LDA gives intermetallic Ir3Co4 [Immm] (pressure: 9 GPa) a calculated band gap of 0.00 eV.
r²SCAN gives AgAlSiTe2Se2 [P1] an average electron effective mass of 1.06 mₑ.
GLLB-SC predicts that C6H8N2O2 [P21/c] (at 1.5 GPa) has a calculated minimum direct band gap of 3.476 eV.
LDA gives AgHgSI [Pmma] (+2.4% biaxial strain parallel to (001), zero out-of-plane strain) an average electron effective mass of 0.23 mₑ.
BEEF-vdW gives intermetallic MnAu7 [I4/mmm] a net magnetization of 0.00 μ_B/atom.
PBEsol predicts that B2 uranium monoarsenide has a unit-cell parameter a of 3.448 Å, a ρ of 12.68 g/cc, an average nearest-neighbor distance of 2.986 Å and a smallest separation between any uranium atom and another atom of 2.986 Å. In experiments on UAs (face-centred cubic, Fm-3m), the density is 10.77 g/cm³.
HSE06+D3(BJ) gives stannic sulfide [P-6m2] a calculated band gap of 1.29 eV. As measured, SnS2 (2H, P-3m1) has a band gap of 2.2 eV (indirect).
r²SCAN predicts that intermetallic AgAuNiSn [P3m1] (pressure: 2.5 GPa) has a volume strain ε_V of -2.727 %.
PBEsol gives In3PAsSb [Pm] ((001) biaxial strain, ε = -2%) a strain energy per atom of 8.301 meV atom⁻¹ and an average of the two in-plane principal stresses (tension taken as positive) of -2.317 GPa.
MACE-MPA-0 (machine-learned potential) predicts that MnCr2GeSe6 [R3] (remark: without LO-TO splitting) has an ω_max(Γ) of 204 cm⁻¹.
PBEsol gives Ag4Tl4S6TeSe [P1] (uniaxial strain ∥ [001]: +3.6%, transverse dimensions constant) an average nearest-neighbor distance of 2.561 Å, a minimum distance from Se to its nearest neighbors of 2.650 Å and a longest Se–neighbour distance in the first coordination sphere of 2.709 Å.
rev-vdW-DF2 gives GeGaSbSe [P3m1] a G_VRH of 18.59 GPa, a polycrystalline Young's modulus (Hill) of 46.19 GPa, an elastic stiffness c11 of 83.55 GPa, an elastic stiffness c12 of 19.91 GPa, an elastic stiffness c13 of 20.03 GPa and an elastic stiffness c33 of 25.90 GPa.